DFT results

compound & space group & case & functional & result \\
\hline
TaSn3SSe7 & P3m1 & -0.5% biaxial strain in the (0001) plane & rVV10 & V/N 25.5 A^3/atom \\
SmNaSe$_2$ & No. 166 & - & PBEsol & electronic DOS in a window of about ±0.2 eV centered on the Fermi energy 2.302 states/eV per atom; Fermi-surface average of v$_F$ 0.539 10⁵ m/s; spin polarisation of the electronic states near the Fermi level 99.96 %; maximum local spin moment 5.204 μ_B \\
AgCuIn$_2$Te$_4$ & I$\bar{4}$2m & - & PET-OMat-S+D3(BJ) (machine-learned potential) & heat of formation -0.19 eV per atom \\
V$_2$U & No. 227 & +3% uniaxial strain along [001] & PBEsol+SOC & electronic DOS in a window of about ±0.2 eV centered on the Fermi energy 1.937 states/eV per atom; elastic strain energy 7.290 meV atom⁻¹; σ$_{uniaxial}$ (tensile > 0) 4.805 GPa \\